Calculated properties

reaction Al(N(CH3)2)(dmap)* → Al(N(CH3)2)* + dmap* on Al-terminated Ni2Al3(10-11), dmap: 1-dimethylamino-2-propoxide; harmonic transition-state theory on RPBE//rev-vdW-DF2; log10(k$_{1}$/s⁻¹), forward step, T = 200 °C: -7.7; log10(k$_{1}$/s⁻¹), forward step, T = 300 °C: -4.2; log10(k$_{1}$/s⁻¹), forward step, T = 400 °C: -1.7; base-10 logarithm of the per-site reverse rate constant in s⁻¹ at 300 °C and unit coverages: -2.8
wurtzite GaN (P63mc), In on Ga's site next to Mn on Ga's site, charge +1, spin 3/2, about C1 symmetry; PBEsol on HSE06 geometries; total gallium spin population: 0.13 electrons; total indium spin population: 0.01 electrons; total manganese spin population: 2.69 electrons; total nitrogen spin population: 0.16 electrons
non-crystalline In-Ga oxide of metal composition In:Ga = 2:1, O atom (neighbours Ga at 1.81 Å (which has 4 O), Ga at 1.91 Å (5 O), In at 2.18 Å (7 O); 3.74 Å from the defect) at an O vacancy holding one H (charge -1; as H on metal; the missing O was bonded to 1 In and 2 Ga; nearest metals In at 1.7 Å, Ga at 1.9 Å, Ga at 2.4 Å, In at 3.2 Å and Ga at 3.4 Å); HSE06 ΔSCF on r2SCAN geometries (remark: not checked against measurements; a learned potential made the glass; it may ionize in a larger cell; metals trap two of the electrons, and in HSE06 such forms are almost never as stable as charge +1; without the cell's charged background, about 0.2 eV higher per unit of positive charge); oxygen 1s core-level binding energy minus its mean value in the film without defects: 0.02 eV
the gas-phase oxidative addition Co(CH2CHCH2)(CO)2 + CH4 → CoH(CH2CHCH2)(CH3)(CO)2; transition-state theory with Eckart tunneling on CCSD(T)//ωB97X-D3(BJ) (remark: the same calculation in ωB97M-V missed its lab check on rates; a large T1 diagnostic; may be far slower at low pressure; its basis overbinds saddles with such heavy atoms, so the barrier is probably too low); log10 k at 100 °C (high-pressure limit, k in cm³ molecule⁻¹ s⁻¹): -28.4; log10 k at 200 °C (high-pressure limit, k in cm³ molecule⁻¹ s⁻¹): -25.2; log10 k at 300 °C (high-pressure limit, k in cm³ molecule⁻¹ s⁻¹): -23.1; log10 k at 400 °C (high-pressure limit, k in cm³ molecule⁻¹ s⁻¹): -21.6
an extra Ni atom in amorphous GeSe, mean over cells' lowest sites; HSE06 on r2SCAN geometries (remark: not checked against measurements; a learned potential made the glass; an electronic state is unsure; charge or spin leaves the guest in some cells; inside a band); (3+/2+) CTL above the VBM: -0.07 eV
niobium trialuminide (NbAl$_{3}$) (I4/mmm), D022 structure, uniaxial tension along [100] at a constant hydrostatic pressure of 4 GPa, all other stress components relaxed, stress and strain measured from the hydrostatic state; RPBE (remark: not checked against measurements; in r2SCAN an instability sets in before the peak); ideal tensile strength (first maximum of the true stress): 22.4 GPa; engineering tensile strain at peak stress: 14.4 %
heterobilayer of parallel GaSe-type InS stacked on SnSe$_{2}$ in the AbC AbbA configuration, anion positions in capital letters, lowest plane first, strained to remove the lattice mismatch; rev-vdW-DF2 (remark: not checked against measurements); valence-band maximum (VBM) vs. vacuum above the slab: -6.201 eV; conduction band minimum relative to the top vacuum level: -5.472 eV
amorphous InGaZnO_x (In/Ga/Zn molar ratio 2/1/1), In atom (bonded to 5 O and 1 H; to 6 O without the defect; 2.02 Å from the defect) at an O vacancy with one H 2.6 Å away (charge -1; as H on metal; the missing O was bonded to 1 In, 1 Ga and 2 Zn; the metals nearest to the vacant site are Ga at 1.6 Å, In at 1.7 Å, Zn at 2.2 Å, Zn at 2.3 Å and Zn at 3.6 Å); LAK on r2SCAN geometries (remark: such values missed their lab check, which had only other elements; a learned potential made the glass; metals trap two of the electrons, and in HSE06 such forms are almost never as stable as charge +1; the sign means little, as η is near 1); ¹¹⁵In quadrupolar coupling constant C_Q: 186 MHz